Computed values

HfSn2S6, sheet by r²SCAN -> electron affinity 5.56 eV
InPt₆Co (#123), ε_biax = +1% in the (001) plane by PBEsol (remark: not the ground state) -> magnetic moment 0.41 μB/atom